First-principles data

[r2SCAN meta-GGA] Cu on the Al site at the metastable symmetric Σ5 [001] tilt boundary with (310) boundary plane in θ-CuAl2, minimum-energy site, area per antisite 0.91 nm²: minimum Cu-Cu interatomic distance measured from the antisite atom = 2.40 Å, r_min(Cu-Al), measured from the antisite atom = 2.60 Å, net Bader charge of the antisite Cu = -0.84 e, atomic volume of the Cu antisite from Voronoi tessellation = 12.3 Å^3